Compound	Symmetry	System	Functional	Remark	Result
MnFe4Ni5	P4/m	-	PBEsol+SOC	-	net moment 1.53 μB/atom
1T-SiTe2	P-3m1	As substituting for Te, 1 in 36	r²SCAN+D3(BJ)	-	lattice constant a 3.762 Å; lattice constant c 6.745 Å; mean distance from the doped site to its 3 nearest neighbours 2.477 Å; change in volume per atom -0.813 %
Pt2NiCu5	Pbam, no. 55	neutral vacant Ni site (VNi), 32-atom host supercell, chemical potentials taken from the elemental phases	r²SCAN+rVV10	-	defect formation energy 1.07 eV
CaB2N4H16	C2/m, no. 12	Cd atom occupying a B lattice site (CdB), sublattice concentration 1/6	rVV10	-	net spin moment of the cell 1 μB; largest spin moment on one atom 0.306 μB
Sc5AuCu4	P4/mmm, no. 123	-	DFT-r2SCAN	-	density of states within about 0.2 eV of the Fermi level 0.666 states/eV per atom
Cs2CuAs	Cmcm	-	DFT-HSE06	-	bulk modulus 17 GPa
LaIrGe	P2_13, no. 198	(001) surface, slab thickness = 6.5 Å	PET-MAD-S 1.6 (machine-learned potential)	-	surface energy 1.24 J/m2
Ag2Al	P-62m	neutral Al vacancy (site 2 of 2), 27-atom cell	r²SCAN+SOC	doubtful	density of states within about 0.4 eV of the Fermi level 0.208 states/eV per atom
LaY3Zr4O14	R-3m, no. 166	-	DFT-PBEsol	-	energy of formation -3.60 eV/atom
Rb2CdF2Cl2	-	(100) surface slab, slab thickness of about 9 Å, surface indexed in the ordered cell	DFT-HSE06	-	ionization energy 7.09 eV
Sr2Pb4O4BrCl3	P1, no. 1	-	r²SCAN+rVV10	-	mean distance from Br to its 2 nearest neighbours 3.015 Å
TaV5Rh2	P-4m2, no. 115	neutral Ta antisite on the Rh site (Ta_Rh), supercell of 32 atoms	DFT-r2SCAN	-	mean outward shift of the defect site's first shell of neighbours 0.025 Å; largest shift of a host atom 0.047 Å